| Crystal | Space group | Functional | Remark | Result |
|---|---|---|---|---|
| intermetallic PrCr2Al20 | Fd-3m, cubic | DFT-r2SCAN | 4f moments left out | largest atomic magnetic moment 1.76 Bohr magnetons; magnetisation μ0M 0.10 T; abs((N_↑ − N_↓)/(N_↑ + N_↓)) at EF 2 %; energetic preference for ferromagnetism over the lowest-lying alternative ordering 48 meV per magnetic atom |
| intermetallic Ti5VCo4 | P4/mmm, tetragonal | DFT-r2SCAN | - | largest atomic magnetic moment 1.42 Bohr magnetons; magnetisation μ0M 0.11 T; abs((N_↑ − N_↓)/(N_↑ + N_↓)) at EF 48 % |
| tantalum beryllium tin arsenide TaBe8Sn7As16 | I-4, tetragonal | r²SCANh | - | largest atomic magnetic moment 0.48 Bohr magnetons; magnetisation μ0M 0.02 T |
| FeCo4Ga3 | P4/mmm | DFT-r2SCAN | - | largest atomic magnetic moment 3.09 Bohr magnetons; magnetisation μ0M 0.00 T; abs((N_↑ − N_↓)/(N_↑ + N_↓)) at EF 0.00 %; energetic preference for ferromagnetism over the lowest-lying alternative ordering -15 meV per magnetic atom |